At the transition-state theory on rev-vdW-DF2//r²SCAN+rVV10 (no better than guessing on published processes) level, the initial uptake of MoF6 with no inhibitor on bare Mo(110) versus amorphous Ta2O5 with 4.7 OH per nm² (precursor at 10 Pa) (remark: this method missed its lab check on sticking probabilities; first steps on ideal surfaces, not a film's selectivity; one patch of a glass that a learned potential made; the slab has a lower form; this approach missed its lab check on selectivity; uptake on Mo(110) may be too high) shows an orders of magnitude by which uptake on Mo(110) is faster than on Ta2O5 at 250 °C of 0.1, an orders of magnitude by which uptake on Mo(110) is faster than on Ta2O5 at 400 °C of 0.9 and an orders of magnitude by which uptake on Mo(110) is faster than on Ta2O5 at 550 °C of 1.6.